Simulation summary

DFT-r2SCAN gives trigonal LaNiIO6 (space group P312, no. 149) a calculated energy gap of 2.38 eV.

DFT-r2SCAN gives cubic Y2CuIn (space group Fm-3m, no. 225) a calculated energy gap of 0.00 eV.

DFT-r2SCAN predicts that monoclinic KLi2Sc3S6 (space group C2/m, no. 12) has a calculated energy gap of 2.00 eV.

DFT-HSE06 predicts that hexagonal ordered LaI1.5Cl1.5 (space group P-6, no. 174) has a calculated energy gap of 3.85 eV.